According to r²SCAN, La6MoO12 (R-3) (at 600 K) has an a-axis lattice thermal conductivity of a single 100 nm grain of 1.5 W/(m K), an intragranular κ_lat along the b axis (grain size 100 nm) of 1.5 W/(m K) and a lattice thermal conductivity κ_L of an individual 100 nm crystallite along the c axis of 1.7 W/(m K).
According to r2SCAN+rVV10, monoclinic V3WSe8 (No. 8) (600 K) has an a-axis lattice thermal conductivity of a single 100 nm grain of 0.61 W/(m K), an intragranular κ_lat along the b axis (grain size 100 nm) of 10 W/(m K) and a lattice thermal conductivity κ_L of an individual 100 nm crystallite along the c axis of 5.1 W/(m K).